Computed values

polar orthorhombic (Pca21) HfO2 with Sn on 25% of the cation sites, stress-free, one quasi-random Hf24Sn8O64 cell, single domain, axis 1 the long one and 3 along the polarization as counted from fluorite by r²SCAN+rVV10 (remark: not checked against measurements) → elastic tensor component C11 175 GPa, elastic tensor component C22 376 GPa, elastic tensor component C33 354 GPa, elastic tensor component C23 101 GPa, elastic tensor component C13 7 GPa, elastic tensor component C12 70 GPa
conversion of surface-bound cyclo[C(CHC)CHCHCHCHCH] to cyclo[C(CHC)CHCCHCHCH] by O adatoms, with OH* as co-product, on Ru(0001) by RPBE//rev-vdW-DF2 (remark: not checked against measurements) → reaction energy for separately adsorbed reactants and products 1.04 eV
clean a-InGaZnO4 slab, N atom (in C10H30N5Ta; bonded to 2 C and Ta; one of 3 alike) of reacted Ta(NMe2)5 (split into C8H24N4Ta (on Ga and O) and C2H6N (on Ga)), surface coverage 0.86 nm⁻² by r²SCAN ΔSCF on r²SCAN+rVV10 geometries (remark: its lab check passed, but had no case like this; one small patch, and a learned potential made the glass; other products may be lower) → EB(N 1s) (adsorbate-free surface E_vac = 0, calibrated to one experimental line) 403.85 eV
o-hafnia (space group Pca21, #29), carbon-for-oxygen substitution (CO), charge +1, spin 1/2, on the O site with 4 Hf at a mean 2.18 Å, about C1 symmetry, nucleus: O with 4 Hf at 2.14 to 2.22 Å, 2.78 Å from the atom with the most spin by HSE (remark: the electron may be partly the host's own) → l = 1 component of the spin population in the atom's PAW sphere 0.012 electrons
molybdenum (space group Im-3m, #229), free-standing [111] nanowire (d = 1.18 nm), 19 atoms per unit cell, T = 300 K, transport along the wire axis by r²SCAN (remark: not checked against measurements) → ballistic conductance 18.1 G₀, ballistic conductance per unit cross-sectional area 1.29 ×10¹⁵ S/m², ballistic G/A as a fraction of the bulk value 1.07, conductivity ratio σ/σ_bulk assuming equal, constant relaxation times 0.740
SiO2 in the amorphous state, one Xe atom, lowest-energy site in one cell, centered 3.06 Å from the nearest atom of the pristine glass, shortest contact Xe–O 3.18 Å by r²SCAN on r²SCAN+rVV10 geometries (remark: not checked against measurements; a learned potential made the glass) → solution energy E_sol (gas-phase reference, negative = bound) 0.20 eV
diamond cubic silicon, copper on a lattice site (CuSi), total magnetization (μB): 0 for q = -1, 1 for q = -2 by HSE (remark: the spin is unsure) → generalized coordinate change ΔQ, charge states -1/-2 1.39 amu^½ Å, maximum displacement of any atom between the q = -1 and q = -2 geometries 0.08 Å
4-cation-layer α-Ga2O3(11-20) slab (corundum, R-3c) in vacuum, indices based on a 5.0 × 5.0 × 13.4 Å unit cell, bare surfaces by LDA on r²SCAN+rVV10 geometries (remark: not checked against measurements) → energy of the crystal that it was cut from relative to the bulk β (C2/m) phase -6.1 meV per cation
clean (111) surface of copper, reaction [CHO2]* + HfCl4 → Cl* + [CHO2]HfCl3* at a full inhibitor layer of HCOOH (bound by HCOOH → CHO2* + ½ H2; 6.7 per nm²), at a gas pressure of 10 Pa, in a 1.48 nm² simulation cell by transition-state theory on rev-vdW-DF2//r²SCAN+rVV10 (remark: not checked against measurements; with estimated vibrations) → Arrhenius parameter Ea for the rate constant from the adsorbed state at 250 °C 0.07 eV, log10 of the forward rate constant from the adsorbed state (s⁻¹) at 250 °C 12.4, log10 of the reverse rate constant in s⁻¹ at 250 °C 8.2, log10 of the forward rate per site in s⁻¹ at 250 °C, ignoring the reverse reaction 4.1
gaseous Y(SMe)3, name: tris(methanethiolato)yttrium by PBE0-D3(BJ)//ωB97X-D3(BJ) (remark: not checked against measurements) → IE_v 8.29 eV, IE_ad 7.81 eV, vertical electron affinity 0.84 eV, adiabatic electron affinity Eea 0.97 eV, VDE (anion) 1.14 eV
amorphous In-Zn mixed oxide with a molar In-to-Zn ratio of 1:3, Zn atom (bonded to 4 O; to 5 O without the defect; 3.90 Å from the defect) at an O vacancy holding two H (charge +2; as one H on metal and a hydroxyl; the missing O was bonded to 1 In and 3 Zn; nearest metals Zn at 1.9 Å, Zn at 1.9 Å, In at 2.4 Å, Zn at 2.5 Å and Zn at 3.0 Å) by r²SCAN (remark: such values missed their lab check; a learned potential made the glass; the sign means little, as η is near 1) → C_Q(⁶⁷Zn) 17.9 MHz, quadrupole asymmetry parameter η 0.90
cubic aluminum arsenide, carbon in an interstitial position (C_{i}) by r²SCAN (remark: the spin is unsure; a lower state may be missing) → number of unpaired electrons (q = +1) 1, number of unpaired electrons (q = 0) 2, number of unpaired electrons (q = -1) 1, number of unpaired electrons (q = -2) 0.0, C local moment for q = +1 (PAW sphere) 0.38 Bohr magnetons, C local moment for q = 0 (PAW sphere) 0.47 Bohr magnetons
an isolated pair of neutral Al and Ba atoms, lowest electronic state found, head-on collision, by centre-of-mass energy by scalar-relativistic r²SCAN (remark: not checked against measurements) → r_min at 1 eV 2.234 Å, r_min at 3 eV 2.038 Å, r_min at 10 eV 1.743 Å, r_min at 30 eV 1.447 Å, r_min at 100 eV 1.097 Å, r_min at 300 eV 0.801 Å
silver (space group Fm-3m, #225), chlorine on a lattice site (ClAg) by RPBE + defect scattering theory → Δρ0/c in the dilute limit 7.24 μΩ cm per at.%
hydrogen-free a-SiOC containing 9 at.% carbon (Si42C10O64 cell), reaction Si-C + NH3 → Si-NH2 + H-C of one molecule with one Si-C bond, for a representative 1.89 Å bond between the Si under attack (bound to 2 O, 2 C) and the leaving-group C (bound to 4 Si, at 84°, 103° and 112° to the bond) by r²SCAN on r²SCAN+rVV10 geometries (remark: barely checked against measurements; the glass is a bond-switching model; probably about 0.2 eV too low, to judge by coupled cluster on molecules) → saddle-point energy (isolated molecule + pristine glass taken as zero) 3.77 eV
amorphous In-Zn mixed oxide with a molar In-to-Zn ratio of 1:1, Zn atom (bonded to 5 O at 1.92 to 2.29 Å), quenched, defect-free, sample ID 2 by r²SCAN (remark: such values missed their lab check; a learned potential made the glass; the sign means little, as η is near 1) → C_Q(⁶⁷Zn) 17.2 MHz, quadrupole asymmetry parameter η 0.94
amorphous 3:1:2 indium-gallium-zinc oxide, Ga atom (neighbours O at 1.81, 1.84, 1.86 and 1.87 Å; nearest metal Zn at 3.00 Å; 3.27 Å from the defect) at interstitial H (charge +1; as a hydroxyl; nearest metals In at 2.5 Å, Zn at 2.5 Å, Zn at 2.5 Å, Ga at 2.7 Å and Ga at 3.0 Å) by LAK ΔSCF on r²SCAN geometries (remark: not checked against measurements; a learned potential made the glass; without the cell's charged background, about 0.2 eV higher per unit of positive charge) → Ga 2p core-level shift (CLS) from the mean Ga binding energy in the pristine film -0.30 eV
baddeleyite (zirconium dioxide), silicon-for-zirconium substitution (SiZr), charge +1, spin 1/2, about C1 symmetry, nucleus: Zr with 7 O at 2.08 to 2.19 Å, 2.08 Å from the atom with the most spin by r²SCAN on HSE06 geometries → ⁹¹Zr quadrupole coupling constant CQ -38.4 MHz, atomic spin population (Voronoi partitioning) -0.020 electrons
NH2/NH-terminated amorphous Si3N4 (4.3 NH2/nm², 4.3 NH/nm²), dichlorodimethylsilane adsorbed, at a gas pressure of 10 Pa, in a 1.16 nm² simulation cell by transition-state theory on HSE06-D3(BJ)//r²SCAN+rVV10 (remark: not checked against measurements; one patch of a glass that a learned potential made; the slab has a lower form) → common logarithm of the fraction of sites occupied by the intact molecule at equilibrium at 250 °C, disregarding reactions -6.7
zinc-blende GaP (space group F-43m), vacancy of Ga, charge -1, spin 1, about C3v symmetry, nucleus: Ga with 4 P at 2.34 to 2.37 Å, 2.34 Å from the atom with the most spin, mean of 3 alike by HSE → atomic spin population (Voronoi partitioning) 0.006 electrons, atomic s spin population ρs (PAW sphere) -0.003 electrons, l = 1 component of the spin population in the atom's PAW sphere -0.002 electrons, d-projected spin magnetization within the atom's PAW sphere 0.008 electrons
pair of neutral Fe and Kr atoms in vacuum, lowest electronic state found, relative to the separated-atom limit by scalar-relativistic r²SCAN (remark: not checked against measurements) → pair interaction energy at an interatomic distance of 2 Å 1.797 eV, pair interaction energy at an interatomic distance of 2.2 Å 0.805 eV, pair interaction energy at an interatomic distance of 2.4 Å 0.379 eV, pair interaction energy at an interatomic distance of 2.6 Å 0.187 eV, pair interaction energy at an interatomic distance of 2.8 Å 0.095 eV, pair interaction energy at an interatomic distance of 3 Å 0.046 eV
surface reaction AlH3Cl_ads → AlH3_ads + Cl_ads on single-crystal W(110) by harmonic transition-state theory on r²SCAN+rVV10//rev-vdW-DF2 (remark: the same calculation in rev-vdW-DF2 missed its lab check on barriers) → log10 k_fwd (s⁻¹) at 200 °C 7.3, log10 k_fwd (s⁻¹) at 300 °C 8.3, log10 k_fwd (s⁻¹) at 400 °C 9.0, log10 kb (s⁻¹ per site, unit coverages) at 300 °C 8.0
wurtzite aluminum nitride, silver in an interstitial position (Ag_{i}), at the energy minimum of the migration path by HSE (remark: not checked against measurements) → Ω_rel for q = +1 with EF at the valence-band maximum 17.3 Å^3, relaxation volume in charge state +1 with the Fermi level at the conduction band minimum 24.3 Å^3
rearranged form of amorphous Al2O3 with OH, after adsorbing 5.4 HF per nm², removal of one surface atom as AlF3(g), 1.11 nm² cell by rev-vdW-DF2//r²SCAN+rVV10 (remark: not checked against measurements; a rebuilt layer, which a real surface needn't reach; an upper bound; one patch of a glass that a learned potential made) → minimum removal energy over the sites sampled, any ligands coming from the surface 3.28 eV